First-principles data

Crystal, Symmetry, Theory, Result
protactinium aluminum germanide Pa2AlGe5, No. 123, DFT-r2SCAN, density 9.17 g/cm³; energy above competing phases 1 meV/atom; cohesive energy 4.87 eV/atom; states at Fermi level 0.72 per eV per atom
gallium tantalum molybdenum oxide GaTaMoO6, No. 102, DFT-r2SCAN, formation energy -2.39 eV/atom